Calculated properties

- Cs1 In1 Se2 (No. 15): r2SCANh volume 38.4 Å³ per atom